r2SCAN+U+rVV10 gives TiF4 (titanium tetrafluoride) (P212121) an enthalpy of formation of -3.58 eV per atom. When TiF4 (amorphous) is measured, the formation enthalpy is -1649 kJ/mol, or -3.418 eV/atom.